DFT results

compound & symmetry & method & remark & result & expt. \\
\hline
Ca$_{2}$ScTaO$_{6}$ & Amm2 & PBE & - & ρ$_{calc}$ 4.960 g/cm3; average nearest-neighbour interatomic distance 2.037 Å; a-axis length 8.091 Å; cell length b 5.691 Å; c-axis lattice parameter 5.847 Å; avg. NN distance at the Ca site (12 neighbors) 2.878 Å & - \\
Pd$_{3}$Nb$_{2}$Te$_{8}$ & Pbam & PBE & - & ρ$_{calc}$ 6.750 g/cm3; average nearest-neighbour interatomic distance 2.669 Å; a-axis length 11.80 Å; cell length b 16.54 Å; c-axis lattice parameter 3.847 Å; mean radius of the first coordination shell around the tellurium site 2.740 Å & - \\
GaLuO$_{3}$ & Imm2 & PBEsol & - & ρ$_{calc}$ 8.848 g/cm3; average nearest-neighbour interatomic distance 1.991 Å; a-axis length 3.201 Å; cell length b 11.12 Å; c-axis lattice parameter 6.173 Å; mean radius of the first coordination shell around the lutetium site 2.227 Å & GaLuO3 (phase not stated): density 8.8 g/cm³ \\
HfCr$_{3}$N$_{4}$ & Pm$\bar{3}$m & PBEsol & not the ground state & ρ$_{calc}$ 8.500 g/cm3; average nearest-neighbour interatomic distance 2.121 Å; a-axis length 4.241 Å; avg. NN distance at the Cr site (6 neighbors) 2.121 Å & - \\
ScBiO$_{3}$ & R32 & PBE & - & ρ$_{calc}$ 6.990 g/cm3; average nearest-neighbour interatomic distance 2.182 Å; a-axis length 5.751 Å; c-axis lattice parameter 15.03 Å; avg. NN distance at the Bi site (6 neighbors) 2.416 Å & - \\
PbGePAs & R3m & PBE+D3(BJ) & - & ρ$_{calc}$ 5.567 g/cm3; average nearest-neighbour interatomic distance 2.442 Å; a-axis length 3.927 Å; c-axis lattice parameter 25.85 Å; avg. NN distance at the Ge site (4 neighbors) 2.460 Å & - \\
NbSi$_{3}$C$_{2}$Ge$_{2}$ & P3m1 & rVV10 & - & ρ$_{calc}$ 4.595 g/cm3; average nearest-neighbour interatomic distance 2.157 Å; a-axis length 3.045 Å; c-axis lattice parameter 15.60 Å; mean radius of the first coordination shell around the niobium site 2.136 Å & - \\
ZnSe & Fm$\bar{3}$m & PBE+D3(BJ) & - & ρ$_{calc}$ 6.514 g/cm3; average nearest-neighbour interatomic distance 2.640 Å; a-axis length 5.280 Å; shortest interatomic distance involving Zn 2.640 Å & ZnSe (zincblende, F-43m): density 5.262 g/cm³ \\
ordered Ba$_{0.5}$Sr$_{0.5}$PbO$_{3}$ & Imm2 & PBEsol & - & ρ$_{calc}$ 7.996 g/cm3; average nearest-neighbour interatomic distance 2.250 Å; a-axis length 5.984 Å; cell length b 8.446 Å; c-axis lattice parameter 6.043 Å; avg. NN distance at the Pb site (6 neighbors) 2.178 Å & - \\
RhPt$_{2}$ & Immm & PBE & - & ρ$_{calc}$ 18.09 g/cm3; average nearest-neighbour interatomic distance 2.756 Å; a-axis length 2.778 Å; cell length b 3.916 Å; c-axis lattice parameter 8.321 Å; avg. NN distance at the Rh site (12 neighbors) 2.772 Å & - \\
BAl$_{2}$N$_{3}$ & P3m1 & PBEsol & - & ρ$_{calc}$ 3.291 g/cm3; average nearest-neighbour interatomic distance 1.722 Å; a-axis length 2.940 Å; c-axis lattice parameter 7.202 Å; avg. NN distance at the B site (4 neighbors) 1.712 Å & - \\
TaSn$_{2}$Te$_{6}$ & P$\bar{3}$m1 & PBE+D3(BJ) & - & ρ$_{calc}$ 7.602 g/cm3; average nearest-neighbour interatomic distance 2.912 Å; a-axis length 3.917 Å; c-axis lattice parameter 19.46 Å; avg. NN distance at the Te site (3 neighbors) 2.917 Å & - \\